Computed values

* CaMgAg4Se8 (I-4): r²SCAN mass per unit volume 5.705 g/cm3, average nearest-neighbor distance 2.561 Å, lattice parameter a 7.266 Å, cell length c 12.43 Å, avg. distance from Ca to its 8 NNs 3.055 Å, avg. distance from Mg to its 8 NNs 2.905 Å
* ordered Cs0.5Rb0.5Ga0.5In0.5O2 (P2/m): PBEsol static relative permittivity 26.6